Rb₂CuBr₃Cl [Immm, no. 71] / r2SCAN+U+rVV10 / spin polarisation of the current -90 %
AgNiPdF₆ [P4₂nm, no. 102] / r2SCAN+U / spin polarisation of the current -100 %
Ag₂(BF₄)F₂ [Pmc2₁, no. 26] / r2SCAN / spin polarisation of the current -100 %
CsCuAmS₃ [Cmcm, no. 63] / r2SCAN+rVV10 / spin polarisation of the current 100 %
CeZnAsO [P4/nmm, no. 129] / r2SCAN / spin polarisation of the current 54 %
YRh₄O₈ [R3̄m, no. 166] / r2SCAN / spin polarisation of the current -99 %
MgV₈O₂₀ [Pm, no. 6] / r2SCAN+U+rVV10 / spin polarisation of the current 99 %
K₃PaPu₂Se₆ [C2/m, no. 12] / r2SCAN+rVV10 / spin polarisation of the current 100 %
CoRhAsO₆ [P3̄1c, no. 163] / r2SCAN+U / spin polarisation of the current -100 %
Cs₃NaPu₂Br₉ [P3̄m1, no. 164] / r2SCAN+U / spin polarisation of the current 100 %
PbCr₃(BO₃)₄ [R32, no. 155] / r2SCAN+U / spin polarisation of the current 99 %
GdPuMn2As2O2 [P4mm] / r2SCAN / spin polarisation of the current -100 %